compound  system  functional  remark  Mo-O distance in the transition state (breaking bond) [Å]  magnitude of the transition state's imaginary frequency (rigid slab) [cm-1]  net Bader charge on the adsorbate in the transition state [e]  zero-point correction to the forward barrier [eV]
reaction MoO2(acac)2* → MoO2(acac)* + acac* on Mo(110) precovered with 1.7 acac per nm²  1.75 nm² cell, acac: acetylacetonate  rev-vdW-DF2  the layer rearranges into a higher form than its reference, and a lower one may exist; the search may have missed a lower arrangement of the layer  2.45  32  -3.04  -0.07
the reaction Mo(CO)4* → Mo(CO)3* + CO* on Mo/Si-terminated tetragonal MoSi2(110)  -  rev-vdW-DF2  -  3.09  69  -1.22  -0.02